{"compound": "A-type Y2O3", "space_group": "P-3m1", "system": "(11-20) surface, 5.5 Å film", "method": "RPBE", "surface energy [J/m²]": 1.38, "measured": "Y2O3 (cubic, Ia-3): mean surface energy = 1.66 J/m² (surface enthalpy)"}
{"compound": "KN3", "space_group": "C2/m", "method": "DFT (PBEsol)", "unit-cell parameter b [Å]": 4.156, "lattice parameter c [Å]": 5.898, "mass per unit volume [g/cm^3]": 1.670, "nearest-neighbor distance averaged over all atoms [Å]": 1.597, "K–neighbour distance averaged over the 6 closest atoms [Å]": 2.835, "measured": "KN3 (body-centred tetragonal, I4/mcm): density = 2.04 g/cm³"}
{"compound": "FeCoPtNi", "space_group": "Pmmm", "method": "DFT (PBEsol)", "E_f [eV/atom]": -0.13}
{"compound": "fluorite-type SrCl2(111) surface", "space_group": "Fm-3m", "system": "thickness t = 16.0 Å", "method": "DFT (PBE)", "surface energy [J/m²]": 0.20}
{"compound": "LaYO3", "space_group": "P-3m1", "system": "Sc substitutional on La (Sc_La), 1 in every 6 substituted", "method": "DFT (PBE)", "calculated maximum bandgap in the neighbourhood of the Fermi energy [eV]": 3.813, "calculated HOMO-LUMO energy gap ΔE_HL [eV]": 3.813}
{"compound": "In4SeS3", "space_group": "Pm", "system": "Br substitutional on Se (Br_Se), 1 in every 4 substituted", "method": "r²SCAN+D3(BJ)-ATM", "remark": "doubtful", "calculated maximum bandgap in the neighbourhood of the Fermi energy [eV]": 0.899}
{"compound": "boehmite (HAlO2)", "space_group": "Cmc21", "system": "two-dimensional (2D) nanosheet, 3-layer", "method": "PBE+D3", "calculated bandgap energy [eV]": 4.49}
{"compound": "AsI3", "system": "Cd substitutional on As (Cd_As) in a sheet, 1 in every 8 substituted", "method": "HSE06 hybrid DFT", "electron affinity χ [eV]": 6.47}
{"compound": "InGa2Al3Te6", "system": "neutral Al-on-Ga antisite in a sheet, 36-atom cell", "method": "DFT (PBE)", "separation of the outermost nuclei along the surface normal [Å]": 5.186, "average nearest-neighbor outward relaxation at the defect site [Å]": 0.014, "max. displacement of host atoms [Å]": 0.048}
{"compound": "Bi4SSe5", "system": "Sn substitutional on Bi (Sn_Bi) (site 2 of 4) in a sheet, 1 in every 8 substituted", "method": "DFT (PBEsol)", "a [Å]": 4.078, "unit-cell parameter b [Å]": 7.060, "separation of the outermost nuclei along the surface normal [Å]": 7.044, "avg. dopant–NN distance (6 neighbors) [Å]": 2.833, "areal strain based on area per atom [%]": -0.634}
{"compound": "K4ZnAs2", "space_group": "R-3m", "system": "neutral K-site vacancy (V_K) (10-fold site), calculated in a cell of 28 atoms", "method": "DFT (PBEsol)", "highest spin moment of any atom [μB]": 0.051}
{"compound": "TaNb2C3(001) surface", "space_group": "I4/mmm", "system": "thickness t = 6.7 Å", "method": "DFT (PBE)", "nearest-neighbor distance averaged over all atoms [Å]": 2.169, "height difference between the highest and lowest nuclei in the film [Å]": 4.607, "smallest interatomic separation [Å]": 2.091}